Calculated properties

At the PET-OMAD-S (machine-learned potential) level, ScZrN2 [R-3m] (remark: without LO-TO splitting) shows a maximum zone-center phonon frequency (no LO-TO splitting) of 595 cm⁻¹. At the r2SCAN level, Fe5Pt4Pd [P4/mmm] (remark: without LO-TO splitting) shows a maximum zone-center phonon frequency (no LO-TO splitting) of 259 cm⁻¹. According to PET-OMat-S (machine-learned potential), Zr3Ni4Si2 [P-62m] (remark: without LO-TO splitting) has a maximum zone-center phonon frequency (no LO-TO splitting) of 374 cm⁻¹. At the PET-OMAD-S (machine-learned potential) level, Sc8C2N3 [C2/m] (remark: without LO-TO splitting) shows a maximum zone-center phonon frequency (no LO-TO splitting) of 572 cm⁻¹. At the PBEsol level, MgSc2Mn [P4/mmm] (remark: without LO-TO splitting) shows a maximum zone-center phonon frequency (no LO-TO splitting) of 268 cm⁻¹. At the PBEsol level, SrMgAg5 [I-4m2] (remark: without LO-TO splitting) shows a maximum zone-center phonon frequency (no LO-TO splitting) of 270 cm⁻¹. At the PBEsol level, CaIrNiP2 [I-4m2] (remark: without LO-TO splitting) shows a maximum zone-center phonon frequency (no LO-TO splitting) of 381 cm⁻¹. At the PET-OMAD-S (machine-learned potential) level, Cd2Hg2ZnS5 [Cm] (remark: without LO-TO splitting) shows a maximum zone-center phonon frequency (no LO-TO splitting) of 306 cm⁻¹.